Simulation summary

- α-quartz SiO2, boron at the silicon position neighboring magnesium at the silicon position (B_Si–Mg_Si), charge -1, atom: O with 1 O at 1.57 Å, 1 Si at 1.82 Å and 1 Mg at 1.92 Å, part of the defect: HSE06 ΔSCF on r2SCAN geometries (remark: such values missed their lab check) ΔEB(O 1s) relative to the perfect crystal -0.47 eV
- thermal (plasma-free) ALD of W on W(110), WBr5 + O2 chemistry, doses: 10 Pa for 2 s then 100 Pa for 10 s, with 5 s purges: a mean-field microkinetic model on RPBE//rev-vdW-DF2 (worse than guessing on published processes) (remark: this model missed its lab check; saturation is unsure, as dense layers rebuild the surface; no growth of W, with solid W17O47 favoured; that may be false, as this functional puts deposition too far uphill) net GPC (W, 300 °C) 0.00 atoms/nm²
- β-Si3N4(0001) covered with OH (6.0 nm⁻²) and NH (6.0 nm⁻²), band of the O-H stretch of hydrogen-bonded OH bonded to Si (the higher in wavenumber of 2 such; 2 modes per cell) at the reacting site after the step O-H* + Hf(NMe2)4 → O-Hf(NMe2)3* + HNMe2, slab model with a cell area of 1.5 nm²: r2SCAN+rVV10 (remark: such values missed their lab check in r2SCAN+rVV10; the product may have lower forms) harmonic wavenumber of the lowest mode in the band 3520 1/cm, harmonic wave number of the uppermost mode in the band 3525 1/cm
- β-Ga2O3 (C2/m, #12), carbon at the oxygen position neighboring lithium at the gallium position (C_O–Li_Ga), charge +1, spin 1/2, on the Ga site with 6 O at a mean 2.00 Å and the O site with 4 Ga at a mean 2.01 Å, about Cs symmetry, nucleus: O with 4 Ga at 1.85 to 2.09 Å, 3.87 Å from the atom with the most spin, mean of 2 alike: r2SCAN on HSE06 geometries (remark: this charge is never the stable one) nuclear quadrupole coupling constant of ¹⁷O -2.72 MHz, net unpaired spin inside the atomic Voronoi polyhedron 0.006 electrons
- aqueous-phase Si–H scission of SiH(OH)2-H by the OH⁻ ion, 3 added explicit waters, c(etchant) = 1 mol/L, along the associative path: LC-ωPBE-D3(BJ)/SMD//B3LYP-D4 (remark: this method missed its lab check; the change with temperature is unreliable) log10 of the Eyring rate constant per bond (s⁻¹) at 80 °C and 1 M etchant 4.3
- solid Cu2(C10H21N2)2 (C10H21N2 has SMILES CCC(C)N=C(C)[N-]C(C)CC), molecular crystal, space group C2/c, 2 formula units per primitive cell, an ordered model of a disordered crystal: rev-vdW-DF2 (remark: this method missed its lab check on differences between like compounds; melting and decomposition are ignored; this method overstates metal-organics' vapor pressures, on average over tenfold; the crystal's structure is less sure, from a coarse mesh; a very soft mode may overstate the entropy and pressure; this functional's sublimation energies depend on the pseudopotentials) log10 of the 125 °C saturation vapor pressure in Pa 0.0
- Ruddlesden-Popper phase Sr5Ti4O13 with 2 La-for-Sr and 2 Al-for-Ti substitutions per 2 formula units, minimum-energy arrangement found, unstressed, space group P-1, Ruddlesden-Popper parent axes a ≤ b: LDA (remark: the same calculation in r2SCAN+rVV10 missed its lab check) soft phonon frequency for polarization along a 144 1/cm, b-axis soft-mode frequency 144 1/cm, soft phonon frequency for polarization along c 175 1/cm, soft-mode fraction of the ionic dielectric constant along a 0.27, soft-mode fraction of the ionic dielectric tensor component ε_ion,bb 0.28, ratio of the soft-mode dielectric strength to the ionic permittivity along c 0.14
- α-Al2O3 (R-3c), C on O's site, neutral, 2 unpaired electrons, 1e20 defects/cm³, averaged over directions: r2SCAN + T-matrix and Boltzmann transport (remark: this method missed its lab check; leaves out scattering by the defect's spin or reorientation) κph at T = 200 K 69.4 W/m·K, κph at T = 400 K 25.8 W/m·K, κph at T = 600 K 16.6 W/m·K
- amorphous 3:2:1 indium-gallium-zinc oxide, Ga atom (bonded to 5 O at 1.85 to 2.08 Å), sample 4, generated by quenching, no defect introduced: r2SCAN with semicore states (remark: such values missed their lab check; a learned potential made the glass) NQCC C_Q for Ga-71 -29.6 MHz
- reaction of HF and H3O⁺ in water with Si(SiH3)2(OH)-H that breaks its Si-H bond (a cluster representing silicon), reactants plus 3 explicit H2O, preformed etchant complex conc. 1 M, associative mechanism: ωB97M-V/SMD//B3LYP-D4 (remark: this method missed its lab check) free energy of activation ΔG_act (25 °C, max. rise from reactants or any prior minimum) 67.3 kJ mol⁻¹, log10(k_Eyring/s⁻¹) per bond at 25 °C with 1 mol/L pre-associated etchant 1.0
- monoclinic HfO2, strontium at the hafnium position neighboring tantalum at the hafnium position (Sr_Hf–Ta_Hf), charge -1, atom: Sr with 7 O at 2.28 to 2.46 Å, part of the defect: r2SCAN ΔSCF (remark: such values missed their lab check, which had only other elements) Sr 3d core-level binding energy shift relative to substitutional Sr on the Hf site in charge state -2 0.32 eV, initial-state component of the Sr 3d XPS chemical shift, referenced to strontium substituting for hafnium in the -2 charge state 0.31 eV, Sr 3d XPS shift due to final-state effects (referenced to strontium substituting for hafnium in the -2 charge state) 0.01 eV
- amorphous SiO2 on monolayer MoS2, S atom (bonded to 3 Mo at 2.37 to 2.38 Å; 2.8 Å from the defect's centre; 1.5 Å into the monolayer MoS2 from the interface) at an S vacancy with added 2 F (charge -1; spin moment 1 μB; 0.7 Å into the monolayer MoS2 from the interface) in a stack: HSE06 ΔSCF on HSE06+D3(BJ) geometries (remark: atoms' shifts narrowly missed their lab check; one small model of the interface; the mean of any spin-split line; includes a wider rearrangement of the stack; atoms move off their sites) XPS binding-energy shift of S 2p from the same atom's defect-free value -0.34 eV
- bare rutile SnO2(110), ordered monolayer of the thiol C10H5F17S (R-SH → RS* + H*, R = 1H,1H,2H,2H-perfluorodecyl, H* on a surface anion), packing density 1.86 molecules/nm², 2 per supercell: optB88-vdW on rev-vdW-DF2 geometries (remark: not checked against measurements; sensitive to the slab's thickness) ΔE_rxn per molecule (vs uncoated surface + gas, negative if favourable) -3.12 eV
- a shorted capacitor of polar (Pca21) ZrO2 (001) between W(110) electrodes, 8 cation planes thick, bcc W strained to fit the film, abrupt single-domain model, polarization counted from cubic fluorite, with 1/2 O removed and 1/2 N added for each outermost cation at its top interface, polarized toward the top interface: RPBE on r2SCAN+rVV10 geometries (remark: the same calculation in HSE06 missed its lab check) electron Schottky barrier height with polarization pointing away from the interface 1.34 eV, electron barrier Φe at the interface with positive bound polarization charge 1.18 eV, EF − EV at the interface that the polarisation points away from 2.62 eV, hole Schottky barrier height with polarization pointing toward the interface 2.78 eV
- isolated slab with 6 metal-atom layers built from bulk P21/c ZrO2 in the (111) orientation, bare, doped with 2 N for O and 1 O vacancy per 49 Å² cell, dopants in the middle layers: r2SCAN+rVV10 (remark: not checked against measurements) mean cation coordination number of N 4, avg. bond length (N) 2.165 angstrom, ⟨q_Bader⟩ of N -1.71 e, shortest distance from O vacancy to N 2.24 Å, smallest nitrogen–nitrogen spacing 3.82 angstrom, average change in bond vectors far from the dopants 0.04 angstrom
- a-InZnO (In:Zn = 1:1), In atom (neighbours O at 2.08, 2.08, 2.09 and 2.15 Å; nearest metal Zn at 3.27 Å; 1.75 Å from the defect) at an O vacancy (charge +2; the missing O was bonded to 4 In; nearest metals In at 1.7 Å, In at 2.5 Å, In at 2.7 Å, In at 2.7 Å and Zn at 3.5 Å): HSE06 on r2SCAN geometries (remark: such values missed their lab check, which had only other elements; a learned potential made the glass; the structure isn't a minimum in HSE06) ¹¹⁵In NQCC (C_Q) 219 MHz, EFG asymmetry parameter η 0.56
- amorphous 1:3:2 indium-gallium-zinc oxide, O atom (bonded to 2 Ga and 1 Zn; to 2 Ga and 2 Zn without the defect; 1.65 Å from the defect) at an O vacancy (charge +2; the missing O was bonded to 2 Ga and 1 Zn; nearest metals Ga at 1.9 Å, Zn at 2.6 Å, Ga at 2.6 Å, Ga at 3.3 Å and Zn at 3.4 Å): LAK on r2SCAN geometries (remark: such values missed their lab check; a learned potential made the glass) oxygen-17 quadrupolar coupling C_Q 5.16 MHz
- Cl loss from SiCl4* to give SiCl3* and Cl* on the Si-terminated (112) facet of tetragonal-phase WSi2 already carrying 2.4 O adatoms per nm², periodic surface cell of 1.24 square nanometres: harmonic transition-state theory on optB88-vdW//rev-vdW-DF2 (remark: the same calculation in rev-vdW-DF2 missed its lab check on clean surfaces' barriers; the layer has a lower arrangement that the search missed; counts from the reactant's rearranged layer; the top may be too high, as its layer is in a higher form than the reactant's) log10(reaction probability per collision from the gas) at 300 °C, site blocking by the layer ignored -7.1
- Ru2Al3 (I4/mmm, #139), suspended (110)-oriented film, 0.65 nm in thickness,, number of atomic layers N = 3: RPBE on rescaled r2SCAN geometries (remark: not checked against measurements) formation energy per atom relative to the parent bulk crystal at 0 K 0.489 eV/atom, (E − E_bulk)/A at 0 K (A the nominal surface area) 1.85 J m⁻²
- a-InGaO (In:Ga = 1:2), Ga atom (bonded to 4 O; 3.92 Å from the defect) at interstitial H (charge -1; as H on metal; nearest metals Ga at 1.7 Å, Ga at 1.9 Å, In at 3.3 Å, Ga at 3.4 Å and Ga at 3.4 Å): LAK on r2SCAN geometries (remark: such values missed their lab check; a learned potential made the glass; usually not the lowest form at this charge) NQCC C_Q for Ga-71 -8.2 MHz
- Ni2Si (Pnma), Rh migration by the vacancy mechanism, on Ni's site, paired with a vacancy of Ni, axes b < a < c: optB86b-vdW on r2SCAN geometries (remark: not checked against measurements) vacancy–solute binding energy, positive for attraction 0.06 eV
- zinc blende ZnS, titanium at the zinc position (Ti_Zn), M_tot = 1 μ_B at q = +1, M_tot = 2 μ_B at q = 0: HSE06 E(+/0) - E_VBM 1.88 eV, E_CBM - E(+/0) 1.50 eV
- reaction Ru(EtCp)2* → Ru(cyclo[C(CH2CH3)CCHCHCH])(EtCp)* + H* on Ru(10-15) precovered with 5.9 CO per nm², periodic surface cell of 1.69 square nanometres: optB88-vdW//rev-vdW-DF2 (remark: the same calculation in rev-vdW-DF2 missed its lab check on clean surfaces' barriers; the barrier may be too low, as DFT didn't follow the whole path) transition-state energy relative to that on the clean surface, both referenced to the gas phase -0.39 eV
- a shorted capacitor of wurtzite AlN (0001) between Ag(001) electrodes, 8 cation planes thick, fcc Ag strained to fit the film, abrupt single-domain model: PBEsol with a finer k-mesh on r2SCAN+rVV10 geometries (remark: the same calculation in HSE06 missed its lab check; the electrode is strained by up to 7.0%; an electrode reconstructed) electron Schottky barrier height with polarization pointing away from the interface 3.49 eV, electron barrier Φe at the interface with positive bound polarization charge 2.09 eV, EF − EV at the interface that the polarisation points away from 0.68 eV, hole Schottky barrier height with polarization pointing toward the interface 2.09 eV